formula & symmetry & case & functional & result \\
\hline
Ni2Sb (nickel antimonide) & P4/nmm, no. 129 & (001) surface plane & the study of adsorption in HSE06 (starting from r²SCAN's structures) & HSE06-calculated hydrogen adsorption energy ΔE_H 0.25 eV; ΔE_ads(CO) at the HSE06 level -1.32 eV; atomic hydrogen adsorption energy minus CO adsorption energy with the HSE06 hybrid functional 1.57 eV \\
Ni-Zn-Ga compound Ni5Zn6Ga2 & I-43m, no. 217 & - & r²SCAN & ρ 8.55 g/cc; E_hull (compound itself excluded from the hull) 56 meV/atom; cohesive energy per atom 3.14 eV/atom; N(EF) 0.54 per eV per atom \\